Computed values

[r²SCAN] MoCu (Pm3̄m): volume = 13.6 Å³/atom
[BEEF-vdW] Nb₂Re₂S₅Te₃ (P3m1), +1% (0001) biaxial strain: volume = 22.0 Å³/atom